Computed values

CaF2-type CoSi$_{2}$, Ge$_{\mathrm{Si}}$, 1 in 16
functional: GGA-PBE
density of states within about 0.4 eV of the Fermi level: 0.368 states/eV per atom

Al3 As5 Ga3 Sb1 [P3m1], V$_{\mathrm{Al}}^{0}$ (site 2 of 3), 36-atom cell
functional: GGA-PBE
mean outward shift of the defect site's first shell of neighbours: -0.204 Å
largest shift of a host atom: 0.340 Å

C1 N1 Ti2 [P4/mmm]
functional: GGA-PBEsol
density of states within about 0.2 eV of the Fermi level: 0.307 states/eV per atom
mean Fermi velocity: 6.109 10⁵ m/s

ordered Sb$_{2}$S$_{0.5}$SeTe$_{1.5}$ [Cm], free-standing 2D crystal, 3 layers
functional: HSE
remark: doubtful
ionization energy: 5.33 eV